Simulation summary

crystal & case & theory & remark & result \\
\hline
isolated Ne⁰–Pt⁰ atom pair & state: lowest found, energy reference: free atoms & scalar-relativistic PBE0 & not checked against measurements; lacks spin-orbit coupling, which matters here & V(r = 2.6 Å) 0.117 eV; V(r = 2.8 Å) 0.053 eV \\
isolated Cu⁰–Nb⁰ atom pair & state: lowest found, energy reference: free atoms & scalar-relativistic MP2 & not checked against measurements & V(r = 0.7 Å) 555.4 eV; V(r = 0.8 Å) 316.0 eV; V(r = 0.9 Å) 188.3 eV; V(r = 1.5 Å) 9.916 eV; V(r = 1.6 Å) 5.868 eV; V(r = 1.8 Å) 1.705 eV \\
isolated Sn⁰–Hg⁰ atom pair & state: lowest found, energy reference: free atoms & scalar-relativistic PBE0 & not checked against measurements & V(r = 1.5 Å) 39.46 eV; V(r = 1.6 Å) 25.63 eV; V(r = 1.8 Å) 10.60 eV; V(r = 2 Å) 4.047 eV; V(r = 2.2 Å) 1.212 eV; V(r = 2.4 Å) 0.039 eV \\
an isolated pair of neutral Si and Br atoms & lowest electronic state found, relative to the separate atoms & scalar-relativistic r²SCAN & not checked against measurements & V(r = 0.2 Å) 9269.9 eV; V(r = 0.25 Å) 5774.3 eV; V(r = 0.3 Å) 3750.7 eV; V(r = 0.35 Å) 2549.7 eV; V(r = 0.4 Å) 1811.0 eV; V(r = 0.45 Å) 1335.7 eV \\
isolated Br⁰–Os⁰ atom pair & state: lowest found, energy reference: free atoms & scalar-relativistic CCSD(T) & not checked against measurements; lacks spin-orbit coupling, which matters here & V(r = 1.1 Å) 135.2 eV; V(r = 1.2 Å) 84.81 eV; V(r = 1.3 Å) 53.14 eV; V(r = 1.4 Å) 32.96 eV; V(r = 1.5 Å) 20.00 eV; V(r = 1.6 Å) 11.42 eV \\
an isolated pair of neutral Si and Cu atoms & lowest electronic state found, relative to the separate atoms & scalar-relativistic LDA & not checked against measurements & V(r = 1.8 Å) -2.321 eV; V(r = 2 Å) -3.177 eV \\
isolated Ag⁰–Sb⁰ atom pair & state: lowest found, energy reference: free atoms & scalar-relativistic CCSD(T) & not checked against measurements & V(r = 0.7 Å) 1111.2 eV; V(r = 0.8 Å) 670.4 eV; V(r = 0.9 Å) 422.6 eV; V(r = 1 Å) 273.8 eV; V(r = 1.1 Å) 178.3 eV; V(r = 1.2 Å) 114.5 eV \\
isolated Ar⁰–Pt⁰ atom pair & state: lowest found, energy reference: free atoms & scalar-relativistic MP2 & not checked against measurements; lacks spin-orbit coupling, which matters here & V(r = 2.8 Å) 0.024 eV \\
isolated Zn⁰–Bi⁰ atom pair & state: lowest found, energy reference: free atoms & scalar-relativistic PBE0 & not checked against measurements; lacks spin-orbit coupling, which matters here & V(r = 1.8 Å) 6.201 eV; V(r = 2 Å) 2.411 eV; V(r = 2.2 Å) 0.833 eV; V(r = 2.4 Å) 0.247 eV; V(r = 2.6 Å) -0.129 eV; V(r = 2.8 Å) -0.244 eV \\
isolated N⁰–Ga⁰ atom pair & state: lowest found, energy reference: free atoms & scalar-relativistic Hartree-Fock & not checked against measurements & V(r = 1.5 Å) 2.339 eV; V(r = 1.6 Å) 1.041 eV \\
isolated He⁰–Be⁰ atom pair & state: lowest found, energy reference: free atoms & scalar-relativistic CCSD(T) & not checked against measurements & V(r = 2 Å) 0.543 eV; V(r = 2.2 Å) 0.340 eV; V(r = 2.4 Å) 0.206 eV; V(r = 2.6 Å) 0.120 eV; V(r = 2.8 Å) 0.068 eV; V(r = 3 Å) 0.037 eV \\
isolated P⁰–Ta⁰ atom pair & state: lowest found, energy reference: free atoms & scalar-relativistic ωB97M-V & not checked against measurements & V(r = 0.6 Å) 836.1 eV; V(r = 0.7 Å) 491.6 eV; V(r = 0.8 Å) 304.7 eV \\